Crystal; Symmetry; System; Functional; Remark; Result
magnetite (Fe3O4); -; iron-site rhenium (ReFe) (6-fold site), 16.7% Re-doped; HSE06; doubtful; "cell spin magnetic moment 19 Bohr magnetons; largest atomic spin magnetic moment 4.063 Bohr magnetons"
Sn2Si3C2Ge3; C2; tin-site iron (FeSn), 1-in-6 replacement; r2SCAN; -; "cell spin magnetic moment 2.013 Bohr magnetons; largest atomic spin magnetic moment 2.486 Bohr magnetons"
β-cristobalite SiO2; I-42d; oxygen-site bromine (BrO), 1-in-16 replacement; WC; -; "cell spin magnetic moment 1 Bohr magnetons; largest atomic spin magnetic moment 0.311 Bohr magnetons"
Zn2BiVO6; P-1; bismuth-site titanium (Ti_Bi), 1-in-4 replacement; vdW-DF-cx; -; "cell spin magnetic moment 1 Bohr magnetons; largest atomic spin magnetic moment 0.720 Bohr magnetons"
Hf3Cr2C2N3; R3m; nitrogen-site phosphorus (PN) (site 1 of 3), 1-in-12 replacement; HSE06; doubtful; cell spin magnetic moment 19.77 Bohr magnetons
Na2CdSnBr6; R3; neutral Br interstitial, 30-atom cell; r2SCAN; -; "cell spin magnetic moment 1 Bohr magnetons; largest atomic spin magnetic moment 0.249 Bohr magnetons"
GeS2; P42/nmc; germanium-site rhenium (ReGe), 1-in-8 replacement; mTASK; -; "cell spin magnetic moment 0.998 Bohr magnetons; largest atomic spin magnetic moment 0.704 Bohr magnetons"
Y2Sc5GaN8; C222; neutral N interstitial, 32-atom cell; LDA; doubtful: the moment doesn't fit the electron count, so bands are partly filled on this k-mesh; "cell spin magnetic moment 0.846 Bohr magnetons; largest atomic spin magnetic moment 0.222 Bohr magnetons"